{"formula": "CuIn31P31At", "sg": "R3m", "xc": "HSE06", "calculated bandgap energy [eV]": 1.21}
{"formula": "ScHf3Pt4Sn4", "sg": "#215", "xc": "r²SCAN", "calculated bandgap energy [eV]": 0.00}
{"formula": "Y7AlSi8O28", "sg": "#3", "xc": "PBE0", "calculated bandgap energy [eV]": 7.24}
{"formula": "RaBa3SrO(O2)4", "sg": "#129", "xc": "r²SCAN", "calculated bandgap energy [eV]": 2.73}
{"formula": "Zn6GaZrTiO4N5", "sg": "#9", "xc": "HSE06", "calculated bandgap energy [eV]": 3.08}
{"formula": "Be4GeSi2BC3N", "sg": "R3m", "xc": "HSE06", "calculated bandgap energy [eV]": 0.80}
{"formula": "Ca2ZnGaAsO3", "sg": "#129", "xc": "HSE06", "calculated bandgap energy [eV]": 1.32}
{"formula": "Mn6Sc2O9", "sg": "#162", "xc": "HSE06", "calculated bandgap energy [eV]": 3.74}
{"formula": "Sr2ZrGeO6", "sg": "#46", "xc": "HSE06", "calculated bandgap energy [eV]": 4.54}
{"formula": "Li2Mg3Ge2Se8", "sg": "#11", "xc": "r²SCAN", "calculated bandgap energy [eV]": 1.50}
{"formula": "LiRh4In5", "sg": "#12", "xc": "HSE06", "calculated bandgap energy [eV]": 0.00}
{"formula": "Cd27Be6Ga2S35", "sg": "#1", "xc": "r2SCANh", "calculated bandgap energy [eV]": 1.34}
{"formula": "Zn25Be2S26", "sg": "#44", "xc": "HSE06", "calculated bandgap energy [eV]": 2.79}
{"formula": "lithium bismuthate", "sg": "#161", "xc": "HSE06", "calculated bandgap energy [eV]": 1.84, "experiment": "LiBiO3 (Pccn): optical gap = 1.63 eV (diffuse reflectance)"}
{"formula": "AgAu6Sc7O14", "sg": "#148", "xc": "HSE06", "calculated bandgap energy [eV]": 3.10}
{"formula": "diarsenic trisulfide", "sg": "#31", "xc": "HSE06", "calculated bandgap energy [eV]": 2.93, "experiment": "As2S3 (amorphous, glass): band gap = 2.5 eV"}
{"formula": "Ba12Zr9W2O36", "sg": "#65", "xc": "HSE06", "calculated bandgap energy [eV]": 3.99}
{"formula": "La2NdCuAl2O9", "sg": "P-3c1", "xc": "HSE06", "remark": "4f levels left out", "calculated bandgap energy [eV]": 2.48}
{"formula": "Nb32Ge15C", "sg": "#8", "xc": "r²SCAN", "calculated bandgap energy [eV]": 0.00}
{"formula": "FeGe16Si6O44(PO4)", "sg": "#5", "xc": "HSEsol", "calculated bandgap energy [eV]": 4.64}
{"formula": "tin(II) sulfide", "sg": "#198", "xc": "HSE06 with spin-orbit coupling", "calculated bandgap energy [eV]": 2.08, "experiment": "SnS (Pnma): band gap = 1.08 eV (300 K, optical absorption)"}
{"formula": "Cu3PSe3S", "sg": "Cm", "xc": "HSE06", "calculated bandgap energy [eV]": 1.13}
{"formula": "LaSbTe", "sg": "#129", "xc": "r2SCAN+D4", "calculated bandgap energy [eV]": 0.00}
{"formula": "Cd27Te19Se8", "sg": "F-43m", "xc": "HSE06", "calculated bandgap energy [eV]": 1.19}